DFT results

Be-substituted rocksalt MgO (1 Be_Mg per 16-f.u. cell), Cm phase, (001) film biaxially strained by +1%, pseudocubic setting with a ≤ b by PBEsol on r2SCAN+rVV10 geometries (remark: not checked against measurements) => mean Z*_aa(Mg) 1.97 e, mean magnesium dynamical effective charge along the b axis 1.97 e, ⟨Z*_cc⟩ of Mg 1.96 e, mean Z*_aa(Be) 2.00 e, mean beryllium dynamical effective charge along the b axis 2.00 e, ⟨Z*_cc⟩ of Be 2.05 e
Be-substituted rocksalt MgO (1 Be_Mg per 16-f.u. cell), (111) film clamped to the lattice of TiN, space group Cm, pseudocubic axes a ≤ b ≤ c by PBEsol on r2SCAN+rVV10 geometries (remark: not checked against measurements) => mean Z*_aa(Mg) 1.97 e, mean magnesium dynamical effective charge along the b axis 1.97 e, ⟨Z*_cc⟩ of Mg 1.97 e, mean Z*_aa(Be) 2.00 e, mean beryllium dynamical effective charge along the b axis 2.01 e, ⟨Z*_cc⟩ of Be 2.01 e